First-principles data

formula	symmetry	case	theory	remark	distance between Ti and its nearest neighbor S in the +4 charge state [Å]
1T-HfS2	P-3m1	interstitial Ti	r²SCAN+rVV10	the guest may have taken a host atom's site	2.33